{"formula": "ordered Ge0.75Si0.25", "sg": "P-4m2", "xc": "r²SCAN", "shear modulus of elasticity [GPa]": 59.5, "elastic modulus [GPa]": 142, "Poisson's ratio": 0.20, "mass per unit volume [g cm⁻³]": 4.63, "bulk modulus [GPa]": 77.9, "elastic anisotropy index Aᵁ": 0.28}
{"formula": "C12H7CuN6O2", "sg": "P21", "xc": "r2SCAN with spin–orbit coupling", "SOC-induced valence-band spin splitting [meV]": 0.00, "spin splitting of the conduction band [meV]": 1}
{"formula": "Mg3Pd4Y", "sg": "P4/mmm", "xc": "r²SCAN", "remark": "metallic, and in good metals electrons carry most of the heat", "Pugh ratio (K/G)": 2.90, "longitudinal wave speed c_L [km s⁻¹]": 4.53, "transverse acoustic velocity [km s⁻¹]": 2.20, "average acoustic velocity [km s⁻¹]": 2.47, "θ_D [K]": 285, "κ_L,min [W/(m K)]": 0.74}
{"formula": "Co2ZnGa5", "sg": "P42/m", "xc": "r²SCAN", "elastic modulus c16 [GPa]": 4.4}
{"formula": "LaAg4In2", "sg": "I4/mmm", "xc": "r²SCAN", "width of the hyperbolic frequency range [eV]": 0.00, "mean interband ε″ (800–2500 nm)": 38}
{"formula": "DyPS4", "sg": "I4_1/acd", "xc": "r²SCAN", "B_0 [GPa]": 46}
{"formula": "C12H13ClN2O", "sg": "Pmn21", "xc": "r2SCAN+rVV10", "per-atom electron population of the occupied N(2p) states": 3.5, "N 2p-band center vs. VBM (occupied states) [eV]": -6.43, "per-atom electron population of the occupied Cl(3p) states": 5.7, "Cl 3p-band center vs. VBM (occupied states) [eV]": -0.30}
{"formula": "Rb2Tl4O7", "sg": "P-31m", "xc": "r²SCAN", "⟨V_Bader⟩(Rb) [Å^3]": 24.7, "⟨V_Bader⟩(Tl) [Å^3]": 17.3, "⟨V_Bader⟩(O) [Å^3]": 15.1}
{"formula": "NiAs-type NbS", "sg": "P63/mmc", "xc": "r²SCAN", "density of states at the Fermi level [per eV per atom]": 0.68}
{"formula": "Tl2NbOF5", "sg": "I4mm", "xc": "r2SCAN+rVV10 shifted to the HSE06 gap", "ordinary refractive index at 589 nm": 1.82, "refractive index along the c axis at 589 nm": 1.89}
{"formula": "GaMnS5Sn2", "sg": "Cmc2_1", "xc": "r2SCAN+rVV10", "shear modulus of elasticity [GPa]": 17.5, "elastic modulus [GPa]": 43.2, "Poisson's ratio": 0.24, "mass per unit volume [g cm⁻³]": 4.43, "bulk modulus [GPa]": 19.7, "elastic anisotropy index Aᵁ": 2.0}
{"formula": "MoO6ScSr2", "sg": "P2_1/c", "xc": "r2SCAN+U", "μ_Mo [Bohr magnetons]": 0.53}
{"formula": "Sc2Zr2Ag", "sg": "I4/mmm", "xc": "r²SCAN", "mean atoms-in-molecules (AIM) charge on Sc [e]": 1.23, "mean atoms-in-molecules (AIM) charge on Zr [e]": -0.51, "mean atoms-in-molecules (AIM) charge on Ag [e]": -1.42}
{"formula": "Al2O5Si", "sg": "Pnnm", "xc": "r²SCAN", "elastic modulus c11 [GPa]": 226, "elastic modulus c12 [GPa]": 86.9, "elastic modulus c13 [GPa]": 105, "elastic modulus c22 [GPa]": 297, "elastic modulus c23 [GPa]": 93.8, "elastic modulus c33 [GPa]": 358}
{"formula": "Pt8Rh", "sg": "I4/mmm", "xc": "r²SCAN", "saturation magnetization [T]": 0.42, "spin polarization at the Fermi level [%]": -26}
{"formula": "Mo2CoB2", "sg": "Immm", "xc": "r²SCAN", "plasma energy ħω_p [eV]": 4.14, "rms electron group velocity at E_F [×10⁵ m/s]": 3.52, "ρ_0λ product [×10⁻¹⁶ Ω m²]": 10.7, "lowest Drude plasma frequency [eV]": 3.63, "highest plasma frequency ω_p in any direction [eV]": 4.70, "ρλ product along the best axis [×10⁻¹⁶ Ω m²]": 8.83}
{"formula": "Pd6GaSb2", "sg": "P-62m", "xc": "r²SCAN", "spectral reflectance R(λ) at 450 nm [%]": 53, "spectral reflectance R(λ) at 550 nm [%]": 61, "spectral reflectance R(λ) at 633 nm [%]": 60, "spectral reflectance R(λ) at 650 nm [%]": 59}
{"formula": "GeNi3Zn2", "sg": "P-3m1", "xc": "r²SCAN", "volume [Å3/atom]": 11.7}
{"formula": "AsF6I2", "sg": "C2/m", "xc": "r2SCAN with spin–orbit coupling", "SOC-induced valence-band spin splitting [meV]": 0.00, "spin-splitting parameter α of the valence band [eV Å]": 0.00, "spin splitting of the conduction band [meV]": 0.00, "SOC-induced spin-splitting parameter α (conduction band) [eV Å]": 0.00}
{"formula": "CaNi2O3(O2)", "sg": "Pmmn", "xc": "HSE06", "calculated VBM–CBM gap [eV]": 1.84}
{"formula": "ordered Hf0.5Ti0.5Ir3", "sg": "P4/mmm", "xc": "r²SCAN", "DOS at E_F with SOC [per eV per atom]": 0.70, "SOC-corrected cohesive energy [eV atom⁻¹]": 6.93}
{"formula": "Cl2Cs2F4Rh", "sg": "I4/mmm", "xc": "r²SCAN", "per-atom electron population of the occupied F(2p) states": 5.6, "F 2p-band center vs. VBM (occupied states) [eV]": -3.72}
{"formula": "CsRbTl2Cl8", "sg": "I-4", "xc": "r2SCAN+rVV10", "energy separation between the two highest valence bands [eV]": 0.00}
{"formula": "AuLiO2", "sg": "I4_122", "xc": "r²SCAN", "m_h (∥ ab) [m_e]": 5.2, "m_h* along c [m_e]": 7.1}
{"formula": "CsGdTe3Zn", "sg": "Cmcm", "xc": "r2SCAN+rVV10", "⟨V_Bader⟩(Cs) [Å^3]": 39.1, "⟨V_Bader⟩(Gd) [Å^3]": 18.5, "⟨V_Bader⟩(Zn) [Å^3]": 16.6, "⟨V_Bader⟩(Te) [Å^3]": 47.3}
{"formula": "Fr2O7S2", "sg": "P-1", "xc": "r²SCAN", "shortest S–O distance [Å]": 1.44, "shortest Fr–O distance [Å]": 3.16}
{"formula": "CoMn2Sn", "sg": "Imm2", "xc": "r²SCAN", "shortest Mn–Co distance [Å]": 2.63, "distance between nearest manganese atoms [Å]": 2.68, "shortest Co–Sn distance [Å]": 2.73}
{"formula": "Au13Ge2", "sg": "P-1", "xc": "r²SCAN", "plasma energy ħω_p [eV]": 4.66, "rms electron group velocity at E_F [×10⁵ m/s]": 7.86, "ρ_0λ product [×10⁻¹⁶ Ω m²]": 19.0, "lowest Drude plasma frequency [eV]": 4.15, "highest plasma frequency ω_p in any direction [eV]": 5.21, "ρλ product along the best axis [×10⁻¹⁶ Ω m²]": 15.6}
{"formula": "InNpI6", "sg": "C2", "xc": "r2SCAN+rVV10", "mean atoms-in-molecules (AIM) charge on In [e]": 1.22, "mean atoms-in-molecules (AIM) charge on Np [e]": 1.82, "mean atoms-in-molecules (AIM) charge on I [e]": -0.51}
{"formula": "Li2NpSnBr8", "sg": "P-1", "xc": "r2SCAN+rVV10", "calculated E_g^dir [eV]": 0.94, "calculated E_gap with SO coupling [eV]": 0.92}
{"formula": "Ba3O7Rh2", "sg": "I4/mmm", "xc": "r²SCAN", "imaginary part of the interband dielectric function at 0.5 eV": 2.4, "imaginary part of the interband dielectric function at 0.75 eV": 9.2, "imaginary part of the interband dielectric function at 1 eV": 1.2, "imaginary part of the interband dielectric function at 1.25 eV": 2.3, "imaginary part of the interband dielectric function at 1.5 eV": 2.9, "imaginary part of the interband dielectric function at 2 eV": 4.6}
{"formula": "Pt5Sn2Y", "sg": "Immm", "xc": "r²SCAN", "lightness (L*)": 78, "CIELAB a*": 0.00, "yellowness (b*)": 3, "metric chroma C*_ab": 3}